interstitially incorporated O close to where an amorphous HfO2 film meets a single layer of WS2, 0.1 Å into the monolayer WS2 from interface 1, bonded to 1 S at charge 0, bonded to 1 H + 1 Hf at charge -2; HISS (remark: one site in one model; a metastable level in HSE06; the same calculation in HSE06 missed its lab check); transition level above valence band of monolayer WS2 (0/-1) 2.01 eV